First-principles data

* AuAlH4 in Cmmm, no. 65: r²SCAN+rVV10 average DOS within approximately ±0.2 eV of the Fermi level 0.008 states/eV per atom
* Ga3AlO6 in Cm: DFT (PBEsol) atomic volume 10.3 Å³/atom
* Cs2HgBiF6 in Fm-3m, no. 225, at a pressure of 4 GPa: DFT (PBE) total DOS at the Fermi energy 0.331 states/eV per atom
* rutile TiO2 in P42/mnm: DFT (PBEsol) elastic modulus C33 497.9 GPa, elastic modulus C44 118.7 GPa, Poisson's ratio νH in the Hill approximation 0.292; vs lab value: C33 479 GPa (rutile, single crystal), C44 124 GPa (rutile, 298 K), Poisson's ratio 0.28 (rutile)
* TaNb3C2N2 in I4/mmm, -1.5% biaxial strain in the (001) plane: LDA (VWN) average DOS within approximately ±0.2 eV of the Fermi level 0.400 states/eV per atom
* ordered InAs0.75P0.25 in P-43m, no. 215, uniaxial strain ε = +0.75% along [001]: AM05 atomic volume 28.1 Å³/atom
* Y3GeN3O2 in Fmm2, no. 42, biaxial ε∥ = +0.75%, (001) plane: r2SCAN meta-GGA atomic volume 12.7 Å³/atom
* MgZnAl4O8 in F-43m, no. 216, biaxial ε∥ = +2.25%, (001) plane: DFT (PBE) atomic volume 9.9 Å³/atom
* Na4SrTe2F2 in P4/mmm, no. 123: PBE+D4 computed E_gap 0.57 eV
* BiScS3, 2D sheet: DFT (PBEsol) IP 6.52 eV
* GaSb, uniaxial strain ε = -1.5% along [110]: DFT (PBE) atomic volume 29.8 Å³/atom
* W2GeSi3 in Amm2: MACE-MPA-0 (machine-learned potential) atomic volume 13.9 Å³/atom
* PbSi4C5 in R3m, no. 160: PET-OMat-S (machine-learned potential) atomic volume 11.9 Å³/atom
* hexagonal WO3 in P6/mmm, no. 191, at a pressure of 20 GPa: r2SCAN meta-GGA computed lowest direct band-gap energy E_dir 1.925 eV; vs lab value: WO3 (P21/c) at ambient pressure: smallest direct gap 3.5 eV (direct optical gap, photoelectrochemical)
* AlB3N3P in Cm, no. 8, uniaxial strain ε = -1.5% along [001]: DFT-LDA lattice constant a 19.84 Å, unit-cell parameter b 2.676 Å, lattice parameter c 5.099 Å, volumetric mass density 3.329 g/cm³, mean nearest-neighbour (NN) spacing 1.623 Å, shortest N–neighbor distance in the first coordination shell 1.486 Å
* VW2NbS8 in Pmm2, no. 25: PBE+D3(BJ) magnetic moment 0.10 μB per atom
* Ta5W5N12 in P321, no. 150: DFT (PBE) average DOS within approximately ±0.4 eV of the Fermi level 0.358 states/eV per atom
* TaNb3As2N2 in Pmm2, no. 25: DFT-LDA ΔHf -0.91 eV atom⁻¹
* NaLiGa2Se4 in C2221, no. 20, uniaxially strained by +1.5% along [010], zero transverse strain: DFT (PBE) conduction-band effective mass 0.26 m_0
* Ta3WC4 in P2/m, no. 10: r2SCAN meta-GGA (remark: doubtful: it includes the strain energy of another functional's geometry) configurational energy (C2/c ordering taken as zero) 3.011 meV/atom
* Li3Ag2F5 in Immm, no. 71: DFT (PBEsol) (remark: doubtful) direction-averaged optical dielectric constant 3.499
* TiHf2NbO8 in Pmmm, no. 47, ε_biax = +2.4% in the (100) plane, all other strains zero: SCAN largest local spin magnetic moment μ_spin 0.428 μB
* TiRuO3 in R3c, no. 161, at a pressure of 7.5 GPa: PET-MAD-S 1.6 (machine-learned potential) (remark: doubtful: it relaxed to a cell whose proportions differ from the given one's by over 8%) atomic volume 10.0 Å³/atom
* Ag12Sn3Sb in Pmm2, no. 25: DFT (PBEsol) atomic volume 18.3 Å³/atom